{"compound": "MgCd2V2O8", "space_group": "P21/c", "method": "r2SCAN", "magnetization M [Bohr magnetons per atom]": 0.00}